Within PBE, Al₄CdMgO₈ (space group #216) is found to have a directionally averaged hole effective mass (harmonic mean) of 1.081 m_e. Within PBEsol, Pb6SeTe5 (space group P-3m1) (+2% uniaxial strain along [11-20]) is found to have a directionally averaged hole effective mass (harmonic mean) of 0.104 m_e, an elastic strain energy of 1.970 meV/atom and an applied uniaxial stress (σ > 0 for tension) of 0.977 GPa. n = 2 Ruddlesden–Popper Ti₂Sr₃O₇ (uniaxial strain ε = -0.8% along [110]) was studied in optB88-vdW, where its directionally averaged hole effective mass (harmonic mean) equals 1.431 m_e. CuLi₂TeS₃I (space group #8) was studied in PBE, where its directionally averaged hole effective mass (harmonic mean) equals 0.775 m_e, its VRH shear modulus G equals 8.81 GPa and its VRH Young's modulus equals 23.88 GPa. Au₂CsCl₃ (space group #63) was studied in r²SCAN (remark: doubtful), where its directionally averaged hole effective mass (harmonic mean) equals 1.116 m_e. InGa4N5 (space group R3m) was studied in PBE, where its directionally averaged hole effective mass (harmonic mean) equals 0.346 m_e. TiZrPb₂O₆ (space group #99) (-1.2% (110) biaxial strain) was studied in PBEsol, where its directionally averaged hole effective mass (harmonic mean) equals 0.501 m_e, its elastic strain energy equals 2.913 meV/atom and its average in-plane normal stress (+ tensile, − compressive) equals -2.681 GPa. alpha-cristobalite-like CO2 (space group P41212) (-2.4% biaxial strain in the (001) plane) was studied in r²SCAN, where its directionally averaged hole effective mass (harmonic mean) equals 1.400 m_e, its elastic strain energy equals 11.39 meV/atom and its average in-plane normal stress (+ tensile, − compressive) equals -9.293 GPa. Hf₂BiKO₆ (space group #38) was studied in mBJ, where its directionally averaged hole effective mass (harmonic mean) equals 2.101 m_e. Sn₂PbBaO₆ (space group #8) was studied in PBEsol (remark: doubtful: it relaxed to a cell whose proportions differ from the given one's by over 8%), where its directionally averaged hole effective mass (harmonic mean) equals 1.357 m_e. ZnSnO₂ (space group #99) was studied in rVV10 (remark: doubtful), where its directionally averaged hole effective mass (harmonic mean) equals 1.253 m_e. Within WC, Ti₂CaPbO₆ (space group #121) (lattice fixed to that of PbCaHf₂O₆) (remark: doubtful) is found to have a directionally averaged hole effective mass (harmonic mean) of 1.772 m_e.